Computed values

crystal & case & theory & remark & q$_{max}$ (most positive stable charge) [e] & q$_{min}$ (most negative stable charge) [e] \\
\hline
rhombohedral LaAlO$_{3}$ & N substitutional on O (NO) & HSE06 & shallow levels aren't counted & 4 & -1 \\
alpha-quartz GeO$_{2}$ & Al-P pair (AlGe–PGe) & HSE06 & shallow levels aren't counted & 1 & 0 \\
monoclinic ZrO$_{2}$ & H-O pair ($\mathrm{H_{i}}$–$\mathrm{O_{i}}$) & HSE06 & shallow levels aren't counted & 3 & -3 \\